Simulation summary

When Cd2Cl3 in C2/m is calculated with r²SCAN+rVV10, the calculated electronic band gap is 2.64 eV.
When KBeF3 in Cmc21 is calculated with r²SCAN+rVV10, the calculated electronic band gap is 7.81 eV.